First-principles data

- wolframite-type ScTaO$_{4}$ in P2/c, -2.4% uniaxial strain along [010]: GW (G0W0@HSE06) calculated smallest direct gap 6.473 eV